Crystal, Symmetry, System, Functional, Remark, Result
BaMgO2, P3121, holes, r²SCAN+SOC, "The holes are so heavy that they may hop rather than move in bands, which the calculation assumes", Seebeck coefficient at 900 K (doping 1e+18 per cm³) 871 μV/K; Seebeck coefficient at 900 K (doping 1e+19 per cm³) 673 μV/K; Seebeck coefficient at 900 K (doping 1e+20 per cm³) 474 μV/K; Seebeck coefficient at 900 K (doping 1e+21 per cm³) 276 μV/K
monoclinic KV₃O₈, "P2₁/m, #11", mobile electrons, HSE06+SOC, -, Seebeck coefficient at 900 K (doping 1e+18 per cm³) -737 μV/K; Seebeck coefficient at 900 K (doping 1e+19 per cm³) -539 μV/K; Seebeck coefficient at 900 K (doping 1e+20 per cm³) -340 μV/K; Seebeck coefficient at 900 K (doping 1e+21 per cm³) -142 μV/K
BaO, P63/mmc, electrons, HSE06+SOC, -, Seebeck coefficient at 900 K (doping 1e+18 per cm³) -578 μV/K; Seebeck coefficient at 900 K (doping 1e+19 per cm³) -383 μV/K; Seebeck coefficient at 900 K (doping 1e+20 per cm³) -213 μV/K; Seebeck coefficient at 900 K (doping 1e+21 per cm³) -98 μV/K
orthorhombic Ca₃ZnO₄, "Pmn2₁, #31", mobile electrons, HSE06+SOC, -, Seebeck coefficient at 900 K (doping 1e+18 per cm³) -526 μV/K; Seebeck coefficient at 900 K (doping 1e+19 per cm³) -330 μV/K; Seebeck coefficient at 900 K (doping 1e+20 per cm³) -149 μV/K
tetragonal Cu₂BeSnTe₄, "I4̄, #82", mobile electrons, HSE06+SOC, -, Seebeck coefficient at 900 K (doping 1e+18 per cm³) -176 μV/K; Seebeck coefficient at 900 K (doping 1e+19 per cm³) -369 μV/K; Seebeck coefficient at 900 K (doping 1e+20 per cm³) -209 μV/K; Seebeck coefficient at 900 K (doping 1e+21 per cm³) -82 μV/K
monoclinic YCuSnS₃, "P2₁/m, #11", mobile electrons, r²SCAN+SOC, -, Seebeck coefficient at 900 K (doping 1e+18 per cm³) -688 μV/K; Seebeck coefficient at 900 K (doping 1e+19 per cm³) -490 μV/K; Seebeck coefficient at 900 K (doping 1e+20 per cm³) -295 μV/K; Seebeck coefficient at 900 K (doping 1e+21 per cm³) -119 μV/K
rhombohedral Ga₇Se₁₀, "R32, #155", mobile electrons, hybrid DFT (HSE06), -, Seebeck coefficient at 900 K (doping 1e+18 per cm³) -695 μV/K; Seebeck coefficient at 900 K (doping 1e+19 per cm³) -498 μV/K; Seebeck coefficient at 900 K (doping 1e+20 per cm³) -305 μV/K; Seebeck coefficient at 900 K (doping 1e+21 per cm³) -126 μV/K
CuNb3O8, P21/c, electrons, HSE06+SOC, "The electrons are so heavy that they may hop rather than move in bands, which the calculation assumes", Seebeck coefficient at 900 K (doping 1e+18 per cm³) -813 μV/K; Seebeck coefficient at 900 K (doping 1e+19 per cm³) -616 μV/K; Seebeck coefficient at 900 K (doping 1e+20 per cm³) -418 μV/K; Seebeck coefficient at 900 K (doping 1e+21 per cm³) -221 μV/K
tetragonal LaBiOSe₂, "P4/nmm, #129", valence-band holes, r²SCAN+SOC, "The undoped crystal's own electrons and holes change the coefficient by 10 μV/K or more up to 10¹⁹ per cm³ at 600 K and up to 10²⁰ at 900 K, and the second set's often at heavier doping and lower temperature too. Those values, of which some even have their sign reversed, hang on the gap, and on giving electrons and holes the same relaxation time. r2SCAN usually makes a gap too narrow. HSE06 gives these bands a gap of 0.44 eV", Seebeck coefficient at 900 K (doping 1e+18 per cm³) -116 μV/K; Seebeck coefficient at 900 K (doping 1e+19 per cm³) -43 μV/K; Seebeck coefficient at 900 K (doping 1e+20 per cm³) 222 μV/K; Seebeck coefficient at 900 K (doping 1e+21 per cm³) 128 μV/K
chalcopyrite MgSiN2, I-42d, electrons, r²SCAN+SOC, -, Seebeck coefficient at 900 K (doping 1e+18 per cm³) -526 μV/K; Seebeck coefficient at 900 K (doping 1e+19 per cm³) -329 μV/K; Seebeck coefficient at 900 K (doping 1e+20 per cm³) -148 μV/K
tetragonal BaAgTeF, "P4/nmm, #129", valence-band holes, HSE06+SOC, -, Seebeck coefficient at 900 K (doping 1e+18 per cm³) 603 μV/K; Seebeck coefficient at 900 K (doping 1e+19 per cm³) 405 μV/K; Seebeck coefficient at 900 K (doping 1e+20 per cm³) 213 μV/K; Seebeck coefficient at 900 K (doping 1e+21 per cm³) 83 μV/K
monoclinic FeRuP₄, "P2/m, #10", valence-band holes, HSE06+SOC, -, Seebeck coefficient at 900 K (doping 1e+18 per cm³) 662 μV/K; Seebeck coefficient at 900 K (doping 1e+19 per cm³) 493 μV/K; Seebeck coefficient at 900 K (doping 1e+20 per cm³) 302 μV/K; Seebeck coefficient at 900 K (doping 1e+21 per cm³) 147 μV/K